First-principles data

* Bi3Al2Ga in #44, (010) face, d_slab = 13.5 Å: DFT-PBEsol E_surf 0.5 J m⁻²
* AlGaInP3 in #156, (11-20) face, d_slab = 4.0 Å: PET-MAD-S 1.6 (machine-learned potential) E_surf 0.7 J m⁻²
* WRu3 in P63/mmc, (0001) surface, 6.5 Å film: DFT (LDA) (remark: doubtful: it includes the strain energy of another functional's geometry) E_surf 3.2 J m⁻²
* bcc In, (110) face, d_slab = 8.1 Å: optB88-vdW E_surf 0.4 J m⁻²; vs experiment: In (I4/mmm): mean surface energy = 0.63 J/m² (generally measured just below the melting point)